Calculated properties

1. platinum(II) iodide (Pnma, No. 62): r²SCAN with spin-orbit coupling band gap with spin-orbit coupling in r2SCAN 0.82 eV
2. PbMgZn2Te4 (R3m, No. 160): r²SCAN with spin-orbit coupling band gap with spin-orbit coupling in r2SCAN 1.42 eV
3. KNaO (P4/nmm, No. 129): r²SCAN with spin-orbit coupling band gap with spin-orbit coupling in r2SCAN 3.02 eV
4. cinnabar-type mercury selenide (P3_221, No. 154): r²SCAN with spin-orbit coupling band gap with spin-orbit coupling in r2SCAN 0.88 eV; vs observed: HgSe (F-43m): band gap = 0.0 eV (zero-gap material)